{"formula": "amorphous oxide with a metal composition of In:Ga:Zn = 2:1:3", "case": "O atom (neighbours Zn at 1.97 Å (which has 4 O), In at 2.14 Å (5 O), Zn at 2.20 Å (4 O), In at 2.29 Å (6 O)), pristine, quenched model 4, 1 eV broadening, energies calibrated against the measured ZnO peak", "xc": "r2SCAN with half a core hole", "remark": "not checked against measurements; a learned potential made the glass", "σ_peak (O K-edge absorption, 1st of 2 peaks) [Mb]": 0.81, "O K-edge XAS intensity at the top of peak 2 of 2 (as a cross section) [Mb]": 1.10}
{"formula": "Ga-Zn-O in the amorphous phase (Ga:Zn at. ratio 1:2)", "case": "O atom (of a hydroxyl; neighbours Zn at 1.97 Å (which has 4 O), Zn at 2.01 Å (5 O), Zn at 2.05 Å (4 O); H at 0.980 Å; 0.98 Å from the defect) at interstitial H (charge +1; as a hydroxyl; nearest metals Zn at 2.3 Å, Zn at 2.4 Å, Ga at 2.5 Å, Zn at 2.5 Å and Zn at 2.6 Å), 1 eV broadening, energies calibrated against the measured ZnO peak", "xc": "r2SCAN with half a core hole", "remark": "not checked against measurements; a learned potential made the glass", "σ_peak (O K-edge absorption, 1st of 2 peaks) [Mb]": 1.54, "O K-edge XAS intensity at the top of peak 2 of 2 (as a cross section) [Mb]": 0.68}